Computed values

1. tetragonal Ag4HfSc (101) surface (P4/mmm), film thickness 13.0 Å: DFT-r2SCAN mean distance to the nearest neighbour 2.862 Å, distance between the film's outermost nuclei 11.94 Å, shortest distance between two atoms 2.818 Å